DFT results

Within r²SCAN on r²SCAN+rVV10 geometries, a surface Hf atom (bonded to 6 O, and to Cl of the adsorbate; 0.9 Å below the adsorbate-free surface's top heavy atom) beside the adsorbed product of the step MoO2Cl2 → MoO2Cl* + Cl* on bare monoclinic HfO2(-111) (coverage 0.76 per nm²) (remark: the product may have lower forms) is found to have a ground-state Bader charge of Hf of 2.65 e and an atoms-in-molecules (AIM) charge on Hf with the core vacancy present and its charge counted of 2.77 e.